Formula  Symmetry  Functional  Result
Na3Y2AcTe6  C2/m  r²SCAN+rVV10  mean Bader basin volume (Na) 10.3 Å³; mean Bader basin volume (Y) 16.7 Å³; mean Bader basin volume (Ac) 26.7 Å³; mean Bader basin volume (Te) 50.6 Å³
MoO(PO4)  P4/n  r²SCAN+U+rVV10  mean Bader basin volume (Mo) 9.9 Å³; mean Bader basin volume (P) 2.7 Å³; mean Bader basin volume (O) 13.4 Å³